| Compound | Symmetry | Case | Theory | Remark | Result |
|---|---|---|---|---|---|
| reaction IrCp(CO)2(g) + 23/2 O3(g) → Ir(s) + 5 CO2(g) + 2 CO(g) + H2(g) + 23/2 O2(g) + 3/2 H2O(g) | - | - | CCSD(T) with measured sublimation enthalpies | - | reaction enthalpy at 298 K -41.78 eV |
| Al(N(CH3)2)3 adsorbed on Al-terminated θ-CuAl2(001) | - | - | optB88-vdW//rev-vdW-DF2 | the same calculation in rev-vdW-DF2 missed its lab check on binding energies | harmonic free energy of adsorption at 10 Pa (200 °C) -1.27 eV; harmonic free energy of adsorption at 10 Pa (300 °C) -0.97 eV; harmonic free energy of adsorption at 10 Pa (400 °C) -0.66 eV |
| In-Ga-Zn oxide (amorphous, 5:1:6 metal atomic ratio) | - | O atom (bonded to 4 Zn; 3.46 Å from the defect) at an O vacancy (charge +2; the missing O was bonded to 2 In and 1 Zn; nearest metals Zn at 2.1 Å, In at 2.4 Å, In at 2.4 Å, Zn at 3.0 Å and In at 3.3 Å) | LAK on r2SCAN geometries | such values missed their lab check; a learned potential made the glass; includes a lasting rearrangement of the glass | quadrupole coupling C_Q of ¹⁷O 1.39 MHz |
| isolated Ar atom on suspended pristine monolayer h-BN | - | transition-state structure for through-plane transport | r2SCAN+rVV10 | bonds of the sheet break open | distance from the sheet's mid-plane 0.39 Å; Bader charge of Ar -0.03 e; shortest distance from the guest Ar to the sheet's B 1.87 Å; widening of the opening (mean in-plane move of the nearest atoms away from the guest) 0.31 Å; largest displacement of an atom of the sheet 2.80 Å; deformation energy of the sheet 11.86 eV |
| Te-doped t-HfO2 (P42/nmc, 3.12% Te on cation sites) | - | zero pressure, one Hf31TeO64 SQS | PBEsol | the same calculation in r2SCAN+rVV10 missed its lab check; the tetragonal cell has distorted in this method | energy relative to the polar Pca21 phase 74.5 meV per formula unit |
| the gas-phase dissociative electron attachment e⁻ + Ti(OEt)4 → Ti(OEt)3⁻ + OEt | - | - | PBE0-D3(BJ)//ωB97X-D3(BJ) | not checked against measurements; a structure keeps a stray imaginary mode | thermochemical threshold energy at 0 K 3.88 eV |
| bixbyite In2O3 | Ia-3 | Cu on In's site, in its lowest form at each charge | HSE06 | the spin is unsure; the supercell may bias an open shell's anisotropy; not checked against measurements | transition level above the valence band top at a hydrostatic volume change of -1.5% (+1/0) 0.268 eV; transition level above the valence band top at a hydrostatic volume change of +1.5% (+1/0) 0.335 eV; transition level above the valence band top at -2% biaxial strain in the (001) plane in the most favourable orientation (+1/0) 0.322 eV; transition level above the valence band top at +2% biaxial strain in the (001) plane in the most favourable orientation (+1/0) 0.383 eV; transition level above the valence band top at -1% strain under uniaxial stress along [110] in the most favourable orientation (+1/0) 0.293 eV; transition level above the valence band top at +1% strain under uniaxial stress along [110] in the most favourable orientation (+1/0) 0.312 eV |
| amorphous InGaZnO4 of low density (5.53 g/cm³) | - | 24 Ga atoms, defect-free, quenched sample 3 | LAK on r2SCAN geometries | such values missed their lab check; a learned potential made the glass | mean size of the quadrupole coupling C_Q of ⁷¹Ga (over all) 16.0 MHz; mean size of the quadrupole coupling C_Q of ⁷¹Ga (over the 19 bonded to 4 O) 16.4 MHz; mean size of the quadrupole coupling C_Q of ⁷¹Ga (over the 5 bonded to 5 O) 14.7 MHz |
| polar o-HfO2 with 12.5% of the cations replaced by Pr and 3.12% of the O sites left vacant as compensation | - | mechanically free, single Hf28Pr4O62 SQS, monodomain, long axis as 1, polarization as 3, sign of P taken from the fluorite reference | r2SCAN+rVV10 | the polar phase is strongly distorted | clamped-ion piezoelectric constant e33 0.42 C/m²; internal-strain part of the piezoelectric constant e33 -0.90 C/m²; clamped-ion elastic constant C33 446 GPa |
| In-Ga-Zn oxide (amorphous, 2:1:3 metal atomic ratio) | - | O atom (bonded to 2 In and 1 Ga; 3.84 Å from the defect) at interstitial H (charge -1; as a hydroxyl; nearest metals Zn at 2.5 Å, Zn at 2.5 Å, Zn at 2.6 Å, In at 2.7 Å and In at 2.7 Å) | r2SCAN | not checked against measurements; a learned potential made the glass; metals trap two of the electrons, and in HSE06 such forms are almost never as stable as charge +1; includes a lasting rearrangement of the glass; without the cell's charged background, about 0.2 eV higher per unit of positive charge; with the core hole its sign may differ | initial-state O 1s binding-energy shift (relative to its element's mean in the defect-free film) -0.46 eV; initial-state O 1s binding-energy shift (relative to the same atom without the defect) 0.15 eV |
| gaseous SiMe3 | - | name: trimethylsilyl radical | r2SCAN-D4//ωB97X-D3(BJ) | not checked against measurements | vertical ionization energy 7.34 eV; adiabatic ionization energy 6.29 eV; vertical electron affinity 0.13 eV; anion vertical detachment energy 1.22 eV |
| aqueous [Ce(C2H3O2)(OH)(H2O)5]⁺ | - | distorted dodecahedral, doublet, ligand bound by 2 carboxyl O; ligand, in any protonation state: acetate | B3LYP-D4/C-PCM with no outer waters | - | O-H bond length of the most positive H 0.970 Å; zero-point energy 466.4 kJ/mol; coordination number of Ce 8 |
| In-Ga-Zn oxide (amorphous, 1:1:2 metal atomic ratio) | - | O atom (bonded to 3 In and 1 Zn at 2.00 to 2.31 Å), sample 4, generated by quenching, no defect introduced | r2SCAN with semicore states | such values missed their lab check; a learned potential made the glass | quadrupole coupling C_Q of ¹⁷O -3.27 MHz |
| perovskite CaHfO3 | - | (111) film at +2% biaxial strain, space group P21/c, pseudocubic axes a ≤ b ≤ c | PBEsol | the same calculation in PBEsol on the r2SCAN+rVV10 structure missed its lab check | optical permittivity along a 4.46; optical permittivity along b 4.46; optical permittivity along c 4.41 |
| amorphous In-Ga-O with In:Ga = 1:1 | - | Ga atom (with a share of the trapped electrons; neighbours O at 1.90, 1.90, 2.00 and 2.16 Å; nearest metal In at 2.65 Å; 3.3 Å from the defect) at interstitial H (charge -1; as a hydroxyl; nearest metals Ga at 2.5 Å, Ga at 2.5 Å, Ga at 2.5 Å, In at 2.5 Å and Ga at 3.1 Å) | r2SCAN | not checked against measurements; a learned potential made the glass; metals trap two of the electrons, and in HSE06 such forms are almost never as stable as charge +1; includes a lasting rearrangement of the glass; without the cell's charged background, about 0.2 eV higher per unit of positive charge; with the core hole its sign may differ | initial-state Ga 1s binding-energy shift (relative to its element's mean in the defect-free film) 0.12 eV; initial-state Ga 1s binding-energy shift (relative to the same atom without the defect) 0.18 eV |
| gas-phase reaction Ga(CH3)3 + HI → Ga(CH3)2I + CH4 | - | - | ωB97M-V//ωB97X-D3(BJ) | - | Eckart tunneling factor at the highest transition state (100 °C) 1.4; Eckart tunneling factor at the highest transition state (200 °C) 1.2; Eckart tunneling factor at the highest transition state (300 °C) 1.1; Eckart tunneling factor at the highest transition state (400 °C) 1.1 |